Calculated properties

| crystal | case | functional | remark | O-H stretching vibration wavenumber without anharmonic correction [cm⁻¹] | bond length d(O-H) [Å] | Bader charge on H [e] |
|---|---|---|---|---|---|---|
| interstitial hydrogen in low-density amorphous InGaZnO4 (5.53 g/cm³) | +1 charge state, Ga–OH–In hydroxyl, d(Ga–O) = 1.88 Å, d(In–O) = 2.18 Å, d(H···O) = 1.79 Å to the next O | DFT-r2SCAN | a learned potential made the glass; this method's wavenumbers just missed their lab check | 3294 | 0.988 | 0.63 |
| H at an interstitial site in amorphous In-Ga-Zn oxide (In:Ga:Zn = 1:1:2 at. ratio) | charge state q = +1, hydroxyl with r(O–Zn) = 2.10 Å, r(O–In) = 2.18, 2.35 Å and r(H···O) = 1.71 Å to the next O | DFT-r2SCAN | a learned potential made the glass; this method's wavenumbers just missed their lab check | 3092 | 0.996 | 0.60 |
| interstitial H in amorphous In-Ga-Zn oxide (In:Ga:Zn = 2:1:1) | charge +1, as a hydroxyl whose O is bonded to In at 2.08 Å, In at 2.09 Å, with the next O 1.72 Å from H | DFT-r2SCAN | a learned potential made the glass; this method's wavenumbers just missed their lab check | 3074 | 0.997 | 0.64 |
| H interstitial in amorphous In-Ga-O (In:Ga = 3:1) | q = -1, H attached to an O that binds In at 2.14 Å, 2.21 Å and 2.54 Å, with the second-nearest O 1.62 Å from H | DFT-r2SCAN | a learned potential made the glass; this method's wavenumbers just missed their lab check | 2954 | 1.002 | 0.60 |
| H interstitial in amorphous In-Ga-O (In:Ga = 1:1) | charge state q = -1, hydroxyl with r(O–Ga) = 2.06 Å, r(O–In) = 2.24, 2.30 Å and r(H···O) = 2.13 Å to the next O | DFT-r2SCAN | a learned potential made the glass; this method's wavenumbers just missed their lab check | 3522 | 0.977 | 0.60 |
| interstitial H in amorphous In-Ga-Zn oxide (In:Ga:Zn = 4:2:3) | charge +1, as a hydroxyl whose O is bonded to In at 2.13 Å, Zn at 2.16 Å, In at 2.22 Å, with the next O 2.22 Å from H | DFT-r2SCAN | a learned potential made the glass; this method's wavenumbers just missed their lab check | 3580 | 0.976 | 0.62 |
| H interstitial in amorphous In-Ga-O (In:Ga = 2:1) | in charge state +1, bonded as H–O(In)2 with O–In distances 2.14, 2.15 Å, next O 2.05 Å from H | DFT-r2SCAN | a learned potential made the glass; this method's wavenumbers just missed their lab check | 3538 | 0.976 | 0.60 |
| hydrogen interstitial in a-In2O3 | in charge state +1, bonded as H–O(In)2 with O–In distances 2.19, 2.23 Å, next O 1.86 Å from H | DFT-r2SCAN | a learned potential made the glass; this method's wavenumbers just missed their lab check | 3323 | 0.986 | 0.61 |
| H at an interstitial site in amorphous In-Ga-Zn oxide (In:Ga:Zn = 2:1:2 at. ratio) | charge state q = -1, hydroxyl with r(O–Ga) = 2.00 Å, r(O–In) = 2.22, 2.26 Å and r(H···O) = 1.97 Å to the next O | DFT-r2SCAN | a learned potential made the glass; this method's wavenumbers just missed their lab check | 3422 | 0.983 | 0.60 |
| interstitial H in amorphous In-Ga-Zn oxide (In:Ga:Zn = 10:1:1) | charge -1, as a hydroxyl whose O is bonded to In at 2.08 Å, In at 2.12 Å, with the next O 1.61 Å from H | DFT-r2SCAN | a learned potential made the glass; this method's wavenumbers just missed their lab check | 2830 | 1.008 | 0.62 |
| H interstitial in amorphous In-Zn-O (In:Zn = 1:1) | q = +1, H attached to an O that binds In at 2.15 Å, 2.16 Å and 2.64 Å, with the second-nearest O 2.42 Å from H | DFT-r2SCAN | a learned potential made the glass; this method's wavenumbers just missed their lab check | 3686 | 0.970 | 0.58 |
| H at an interstitial site in amorphous In-Ga-Zn oxide (In:Ga:Zn = 2:3:1 at. ratio) | in charge state -1, bonded as H–O(Ga)2 with O–Ga distances 1.84, 2.01 Å, next O 1.95 Å from H | DFT-r2SCAN | a learned potential made the glass; this method's wavenumbers just missed their lab check | 3541 | 0.974 | 0.62 |
| H at an interstitial site in amorphous In-Ga-Zn oxide (In:Ga:Zn = 3:2:1 at. ratio) | q = -1, H attached to an O that binds In at 2.25 Å, 2.29 Å and 2.41 Å, with the second-nearest O 2.35 Å from H | DFT-r2SCAN | a learned potential made the glass; this method's wavenumbers just missed their lab check | 3515 | 0.974 | 0.53 |
| interstitial H in amorphous In-Ga-Zn oxide (In:Ga:Zn = 4:1:1) | charge +1, as a hydroxyl whose O is bonded to In at 2.20 Å, Zn at 2.23 Å, In at 2.33 Å, with the next O 2.45 Å from H | DFT-r2SCAN | a learned potential made the glass; this method's wavenumbers just missed their lab check | 3619 | 0.974 | 0.58 |
| H interstitial in amorphous In-Zn-O (In:Zn = 1:2) | in charge state +1, bonded as H–O(In)2 with O–In distances 2.12, 2.14 Å, next O 1.82 Å from H | DFT-r2SCAN | a learned potential made the glass; this method's wavenumbers just missed their lab check | 3457 | 0.978 | 0.60 |
| H interstitial in amorphous Ga-Zn-O (Ga:Zn = 1:2) | -1 charge state, Ga–OH–Zn hydroxyl, d(Ga–O) = 1.85 Å, d(Zn–O) = 1.97 Å, d(H···O) = 1.58 Å to the next O | DFT-r2SCAN | a learned potential made the glass; this method's wavenumbers just missed their lab check | 2797 | 1.010 | 0.63 |